Ba4O9Ti2 (P4/mmm)
functional: r²SCAN+U+rVV10
shear modulus: 59 GPa
Young's modulus (Y): 150 GPa

Co7Si4Ti4 (P-43m), double counting: fixed, kelvin: 600
functional: r²SCAN+DMFT at 600 K with a fixed double counting, paramagnetic
DMFT spectral gap in the paramagnetic state: 0.0 eV

Cu2MoPdTe4 (P-42m), (211) slab
functional: DFT (r2SCAN)
remark: may be polar
γ_surf: 0.61 J/m2

HfPd5Bi2 (I4/mmm)
functional: DFT (r2SCAN)
cell volume per atom: 20.9 Å^3/atom

C3GaV4 (P63/mmc), neutral carbon vacancy defect, carbon chemical potential at its upper limit
functional: DFT (r2SCAN)
E_form: 0.33 eV

Ni3P2 (Cmcm)
functional: DFT (r2SCAN)
ΔE_f: -0.42 eV atom⁻¹

In7AlS8 (Pm), (110) surface
functional: r²SCAN+rVV10
γ_surf: 0.60 J/m2

Al2As5Ga3S5Zn5 (Pmm2), (110) slab
functional: DFT (r2SCAN)
γ_surf: 0.86 J/m2